First-principles data

DFT (PBEsol) run on rutile VO2, Sb_V defect, 1/8 substitution finished: average DOS within approximately ±0.4 eV of the Fermi level = 0.473 states/eV per atom, spin polarization ratio near the Fermi energy = 74.30 %, net magnetic moment of the simulation cell (spin only) = 7.955 Bohr magnetons, maximum spin magnetic moment on a single atom = 1.258 Bohr magnetons
DFT (PBE) run on rhombohedral ordered AlP0.2As0.8 in R3m, No. 160 (remark: without LO-TO splitting) finished: maximum zone-center phonon frequency (no LO-TO splitting) = 427 1/cm
DFT (LDA) run on 1T-Nb2CS2, freestanding sheet, layer number N = 1 finished: average DOS within approximately ±0.2 eV of the Fermi level = 0.260 states/eV per atom
PBE+D3(BJ) run on trigonal Sn3S5Se in P3m1, No. 156, P_S defect (site 1 of 5), 1/20 substitution finished: energy of substitution = 2.02 eV